| Formula | System | Theory | Remark | Result |
|---|---|---|---|---|
| the aqueous reaction HCl + [Si(OH)3(OIn(OH)3)]⁻ → Si(OH)4 + [InCl(OH)3]⁻ | undissociated molecules at 1 mol/L in pure water, no explicit solvent | DLPNO-CCSD(T)/CBS//B3LYP-D4 plus ωB97M-V/SMD solvation | checked against only a few measurements | Δ_rG(25 °C) -74.4 kJ mol⁻¹ |
| the reaction dmap* + H2O* → Hdmap* + OH* on Ni(111) | Hdmap: 1-dimethylamino-2-propanol, dmap: 1-dimethylamino-2-propoxide | optB88-vdW//rev-vdW-DF2 | not checked against measurements | Δ_rE for separately adsorbed species 0.37 eV |
| 8-formula-unit SrTiO3 perovskite supercell with 3 Ba substituted for Sr | single SQS, zero stress, space group Cm, pseudocubic a ≤ b ≤ c | DFT (LDA) | not checked against measurements | unit-cell dimension a 3.888 angstrom; unit cell parameter b 3.891 angstrom; unit-cell dimension c 3.891 angstrom; V/Z 58.87 Å3; average bond angle at the anions bridging octahedra 176.3 degrees |
| an isolated pair of neutral Ar and Ta atoms | lowest electronic state found, relative to the separate atoms | scalar-relativistic ωB97M-V | not checked against measurements; lacks spin-orbit coupling, which matters here | interaction energy at a separation of 1.6 Å 13.67 eV; interaction energy at a separation of 1.8 Å 6.343 eV; interaction energy at a separation of 2 Å 2.894 eV; interaction energy at a separation of 2.2 Å 1.370 eV; interaction energy at a separation of 2.4 Å 0.708 eV; interaction energy at a separation of 2.6 Å 0.404 eV |